cesium lanthanum samarium sulfide Cs3La2SmS6 [C2/m] by r²SCAN+rVV10 => distance to the next valence band 0.00 eV
intermetallic WCo3Ni4 [I4/mmm] by r2SCAN => mean Bader charge (W) 0.78 e, mean Bader charge (Co) 0.03 e, mean Bader charge (Ni) -0.22 e